DFT results

tetragonal Co4NiSi5 (P4/m, No. 83) / PBEsol / DOS within ~0.4 eV of EF 0.571 states/eV per atom / spin polarization ratio near the Fermi energy -3.26 % / maximum local spin moment 0.132 μ_B
tetragonal KCuFCl2 (I4/mcm, No. 140), Br on the Cl site, 1 in 12 / LDA / DOS within ~0.4 eV of EF 0.238 states/eV per atom